Calculated properties

## VP2S6 (R3), sheet, 2 layers
HSE06+D3(BJ) results
net moment: 0.1 μB/atom

## Y3IrAl3SnGe (P3), neutral Ir-on-Al antisite, 27-atom cell
HSE06 results
density of states within about 0.4 eV of the Fermi level: 0.252 states/eV per atom

## ScSbSe3 (P21/m), sheet, 2 layers
rVV10 results
cleavage energy: 0.4 J/m2

## Co3Pt5(110) surface (P4/mmm), slab thickness = 7.6 Å
PBEsol results
mean distance to the nearest neighbour: 2.526 Å
distance between the film's outermost nuclei: 5.681 Å
shortest distance between two atoms: 2.498 Å

## ScMnSi, (100) surface slab, thickness ≈ 8 Å, indices referred to the ordered cell
SOGGA results
density of states within about 0.2 eV of the Fermi level: 1.004 states/eV per atom
spin polarisation near the Fermi level: -13.69 %
largest spin moment on one atom: 2.613 μB

## O1-NiO2 (P-3m1), Ir_Ni, sublattice concentration 1/9
revTPSS results
net spin moment of the cell: 1.002 μB
largest spin moment on one atom: 0.525 μB

## Fr2VOF5 (I4mm), S_O, sublattice concentration 1/4
GAM results
remark: doubtful: it includes the strain energy of another functional's geometry
substitution energy: 2.6 eV

## CoNi5Zn6(010) surface (Cmmm), slab thickness = 11.6 Å
r2SCAN results
surface energy: 1.8 J/m2

## Ca2PtO4 (Pbam)
HSE06 results
volume: 12 Å³/atom

## Y2Co3Ge (P63/mmc)
PBEsol results
remark: without LO-TO splitting
top optical phonon: 239 cm-1

## FeRh2Se4 (P-1), Au_Fe, sublattice concentration 1/4
PBE0 results
remark: doubtful: the moment doesn't fit the electron count, so bands are partly filled on this k-mesh
theoretical gap between filled and empty levels: 0.000 eV
net spin moment of the cell: 4 μB
largest spin moment on one atom: 3.461 μB

## AgIn3P2Se2 (P-4m2), Tl_In (next to 4 P), sublattice concentration 1/12
MACE-MPA-0+D3(BJ) (machine-learned potential) results
substitution energy: 0.9 eV